{"formula": "La2Y3Si3C", "sg": "P6_3/mcm", "xc": "DFT-r2SCAN", "ΔEf [eV per atom]": -0.6}
{"formula": "MgSc2O4", "sg": "Fd-3m", "xc": "DFT-r2SCAN", "shear modulus G [GPa]": 81, "Young's modulus [GPa]": 207}